When Ba2GdInTe5 (space group Cmc2_1) is calculated with HSE06+D3, the calculated minimum direct energy gap is 1.32 eV.